Calculations on Ti_Mn in rhombohedral Ge2 Mn1 Se4 (R-3m) (on 1 of 4 sublattice sites) with r²SCAN+rVV10 yield a lattice parameter a of 3.705 Å, a lattice parameter c of 39.19 Å, a mean dopant-site bond length (CN = 6) of 2.563 Å and a volume change per atom of 1.290 %.

Calculations on Sb substituting for Ge (site 4 of 4) in Y3Fe2Ge7 (P2/m) (1 in 14) with DFT-r2SCAN yield a lattice parameter a of 4.188 Å, a lattice constant b of 4.269 Å, a lattice parameter c of 12.71 Å, a mean dopant-site bond length (CN = 2) of 2.446 Å and a volume change per atom of 2.099 %.

Calculations on Bi_S (next to 1 Ag, 2 Y and 1 Zr) in orthorhombic Ag1 S4 Y1 Zr1 (Imma) (on 1 of 16 sublattice sites) with DFT-r2SCAN yield a lattice parameter a of 7.604 Å, a lattice constant b of 7.991 Å, a lattice parameter c of 11.12 Å, a mean dopant-site bond length (CN = 4) of 2.973 Å and a volume change per atom of 1.909 %.

Calculations on rhombohedral Cl6 K1 La1 Na2 (R3) with DFT-r2SCAN yield a lattice parameter a of 7.249 Å and a lattice parameter c of 19.38 Å.

With DFT-PBEsol, we obtain for orthorhombic Al1 In2 N2 P1 (Imm2) a lattice parameter a of 3.228 Å, a lattice constant b of 4.979 Å, a lattice parameter c of 10.50 Å, a mass per unit volume of 6.211 g cm⁻³, an average nearest-neighbor distance of 2.188 Å and a separation of the closest pair of atoms of 1.951 Å.

Calculations on BaCaCoN2 (C2/m) with DFT-r2SCAN yield a lattice parameter a of 12.38 Å, a lattice constant b of 4.952 Å, a lattice parameter c of 8.270 Å, a mass per unit volume of 4.581 g cm⁻³, an average nearest-neighbor distance of 2.120 Å and a lattice angle β of the conventional cell of 130.9 degrees.

Calculations on Ta_Hf in monoclinic Hf1 Te4 Ti1 (P2/m) (on 1 of 4 sublattice sites) with r²SCAN+D3(BJ) yield a lattice parameter a of 6.674 Å, a lattice constant b of 3.841 Å, a lattice parameter c of 6.654 Å, a mean dopant-site bond length (CN = 6) of 2.795 Å and a volume change per atom of -1.635 %.

Calculations on monoclinic Fe5 Si1 (P2/m) with DFT-PBEsol yield a lattice parameter a of 3.875 Å, a lattice constant b of 2.803 Å, a lattice parameter c of 6.159 Å, a mass per unit volume of 8.037 g cm⁻³, an average nearest-neighbor distance of 2.391 Å and a mean interatomic distance between silicon and its 14 nearest neighbouring atoms of 2.552 Å.

Calculations on Ta2IrAl3 (P63/mmc) with DFT-r2SCAN yield a lattice parameter a of 5.130 Å, a lattice parameter c of 8.035 Å, a mass per unit volume of 11.52 g cm⁻³, an average nearest-neighbor distance of 2.631 Å and a mean interatomic distance between tantalum and its 16 nearest neighbouring atoms of 2.999 Å.

With DFT-r2SCAN, we obtain for Zn_Al in tetragonal Ag1 Al2 Cu1 Te4 (I-42m) (on 1 of 8 sublattice sites) a lattice parameter a of 6.080 Å, a lattice parameter c of 12.50 Å, a mean dopant-site bond length (CN = 4) of 2.652 Å and a volume change per atom of -0.291 %.

Calculations on a (110) slab of Co1 V1 (~10 Å thick) with DFT-PBEsol yield a lattice parameter a of 2.858 Å, a lattice constant b of 4.042 Å, an average nearest-neighbor distance of 2.406 Å and a thickness between the outermost atoms of 8.219 Å.

With DFT-r2SCAN, we obtain for Ag_Mo in β-MoB2 (on 1 of 8 sublattice sites) a lattice parameter a of 3.019 Å, a lattice parameter c of 21.17 Å, a mean dopant-site bond length (CN = 10) of 2.454 Å and a volume change per atom of 1.816 %.